Formula  Symmetry  System  Method  Remark  Result  experiment
WS2  Pa-3, cubic  -  DFT-r2SCAN  -  density of states within about 0.4 eV of the Fermi energy 1.009 states/eV per atom  -
Pd2CoFe9  P4/mmm, tetragonal  -  AM05  -  density of states within about 0.4 eV of the Fermi energy 0.806 states/eV per atom; spin polarization near the Fermi level -47.65 %; maximum local spin moment 2.851 μB  -
HfW2TiO8  Cmmm  +0.5% uniaxial strain along [001]  r²SCAN+rVV10  -  density of states within about 0.4 eV of the Fermi energy 0.378 states/eV per atom  -
WMoP2I2  Pmc21  -  r²SCAN+rVV10  -  density of states within about 0.4 eV of the Fermi energy 0.547 states/eV per atom  -
Cd6SSe3Te2  C2/m, monoclinic  -  DFT (LDA)  -  density of states within about 0.4 eV of the Fermi energy 0.295 states/eV per atom  -
Ir4InCuO8  F-43m, cubic  +2.4% uniaxial strain parallel to [110]  DFT (LDA)  -  density of states within about 0.4 eV of the Fermi energy 0.345 states/eV per atom  -
SnFe6LiGe3  R3m, rhombohedral  (0001) biaxial strain, ε = -1.6%  DFT-PBEsol  -  density of states within about 0.4 eV of the Fermi energy 0.758 states/eV per atom; spin polarization near the Fermi level -51.52 %; maximum local spin moment 1.662 μB; ΔE vs. the undeformed cell 6.360 meV per atom; avg. in-plane stress (+ = tension) -5.414 GPa  -
PbGeCSi  P3m1, trigonal  at p = 6 GPa  DFT (LDA)  -  density of states within about 0.4 eV of the Fermi energy 0.217 states/eV per atom  -
Sn3Ag5Ni4  P3m1, trigonal  at p = 4.5 GPa  DFT-PBEsol  -  density of states within about 0.4 eV of the Fermi energy 0.501 states/eV per atom  -
Pt2MoSi3  Pmc21, orthorhombic  -1% uniaxial strain parallel to [001]  DFT-PBE  -  density of states within about 0.4 eV of the Fermi energy 0.201 states/eV per atom  -
SnIn2Au2Sb  Pmm2, orthorhombic  -  PW91  -  density of states within about 0.4 eV of the Fermi energy 0.383 states/eV per atom  -
Mo3NbS8  Pmm2, orthorhombic  shear strain of +4.5% between the [100] and [001] directions  DFT (LDA)  -  density of states within about 0.4 eV of the Fermi energy 0.239 states/eV per atom; ΔE vs. the undeformed cell 9.188 meV per atom; shear stress σs 3.772 GPa  -
Ni7Mn2Fe3  Pmmm, orthorhombic  -  DFT-PBE  -  density of states within about 0.4 eV of the Fermi energy 1.025 states/eV per atom; spin polarization near the Fermi level -32.94 %; maximum local spin moment 3.162 μB  -
Fe  I4/mmm, tetragonal  +2.4% uniaxial strain parallel to [001]  DFT (LDA)  -  density of states within about 0.4 eV of the Fermi energy 1.610 states/eV per atom; highest Gamma-point phonon wavenumber of the calculated cell 218.2 1/cm; maximum local spin moment 0.000 μB  unstrained Fe (γ, Fm-3m): ordered moment = 0.7 μB (for Fe, neutron diffraction)
Ni3Hf4P8  P-4m2, tetragonal  in the unit cell of Ti4Ni3P8  DFT-PBEsol  -  density of states within about 0.4 eV of the Fermi energy 0.342 states/eV per atom  -
ordered Ta0.5Nb0.5N  Cm, monoclinic  (010) biaxial strain, ε = -1%  DFT-r2SCAN  -  density of states within about 0.4 eV of the Fermi energy 0.489 states/eV per atom; ΔE vs. the undeformed cell 2.530 meV per atom; avg. in-plane stress (+ = tension) -2.877 GPa  -
CrSr3N3  P63/m, hexagonal  -  PW91  -  density of states within about 0.4 eV of the Fermi energy 0.275 states/eV per atom  -
NiCoGeSi  Pm, monoclinic  (001) biaxial strain, ε = +2%  LAK  -  density of states within about 0.4 eV of the Fermi energy 0.321 states/eV per atom  -
Nb2ZrHfO8  Pmm2, orthorhombic  (001) biaxial strain, ε = +0.5%  PW91  doubtful: the average over energy may be far from the value at the Fermi level itself, and can even change the other way  density of states within about 0.4 eV of the Fermi energy 0.498 states/eV per atom  -
Si2SbAsTe5  P3m1  P3m1 order with 10% unlike pairs  DFT-r2SCAN  -  density of states within about 0.4 eV of the Fermi energy 0.329 states/eV per atom  -
SnMo2ZrS8  P2, monoclinic  -  DFT (LDA)  -  density of states within about 0.4 eV of the Fermi energy 0.536 states/eV per atom  -
Mo4GaSe8  F-43m  +1.2% biaxial strain in the (110) plane  DFT-PBEsol  doubtful  density of states within about 0.4 eV of the Fermi energy 0.352 states/eV per atom; spin polarization near the Fermi level -20.91 %  -
BiTi8O7  Cmmm, orthorhombic  (001)-plane biaxial strain: +2.4%, cell clamped out of plane  DFT-PBE  -  density of states within about 0.4 eV of the Fermi energy 0.586 states/eV per atom; spin polarization near the Fermi level 13.25 %; maximum local spin moment 0.262 μB; avg. in-plane stress (+ = tension) 7.776 GPa  -
Ti2ZrHfGe4Si4  C222, orthorhombic  +1.5% uniaxial strain parallel to [010]  DFT (LDA)  -  density of states within about 0.4 eV of the Fermi energy 0.381 states/eV per atom  -
Ni3Pt4Fe3Mn2  Amm2, orthorhombic  +1.5% uniaxial strain parallel to [001]  DFT-PBE  -  density of states within about 0.4 eV of the Fermi energy 1.018 states/eV per atom; spin polarization near the Fermi level -31.91 %; maximum local spin moment 3.371 μB; ΔE vs. the undeformed cell 1.787 meV per atom; uniaxial stress (tension positive) 2.811 GPa  -
Sn4Na9  Cmcm, orthorhombic  -  optB88-vdW  -  density of states within about 0.4 eV of the Fermi energy 0.284 states/eV per atom  -
Ni2FeMn  Imm2, orthorhombic  (001)-plane biaxial strain: +1.5%, cell clamped out of plane  DFT-PBEsol  -  density of states within about 0.4 eV of the Fermi energy 1.382 states/eV per atom; maximum local spin moment 2.449 μB; ΔE vs. the undeformed cell 6.168 meV per atom; avg. in-plane stress (+ = tension) 5.832 GPa  -
B2 PtHf  Pm-3m  -  DFT-PBE  -  density of states within about 0.4 eV of the Fermi energy 0.831 states/eV per atom  -
GaIn2Te2S2  Pm, monoclinic  +3% uniaxial strain parallel to [100]  DFT (LDA)  -  density of states within about 0.4 eV of the Fermi energy 0.274 states/eV per atom  -
NbTaC  P3m1, trigonal  P3m1 atomic arrangement with 40% mixed pairs  DFT-PBE  -  density of states within about 0.4 eV of the Fermi energy 0.377 states/eV per atom  -
mu-Co6Nb7  -  -  DFT-r2SCAN  -  density of states within about 0.4 eV of the Fermi energy 0.982 states/eV per atom  -
Zr3NbO8  P-4m2, tetragonal  at p = 1.5 GPa  revPBE  doubtful  density of states within about 0.4 eV of the Fermi energy 0.255 states/eV per atom  -